Simulation summary

With PBEsol, we obtain for HfCo4As2 (space group P42/mnm) an elastic stiffness c13 of 149.0 GPa, an elastic stiffness c33 of 352.4 GPa, an elastic stiffness c44 of 100.2 GPa, a max. atomic spin moment ms of 0.568 μB, a Poisson's ratio from the Hill-averaged bulk and shear moduli of 0.316 and a vL (polycrystal) of 5.536 km s⁻¹.

With HSE06, we obtain for Cl substituting for I (site 3 of 3) in Ba4PI5 (space group P-1) (1 in 15) a substitution energy of -1.0 eV.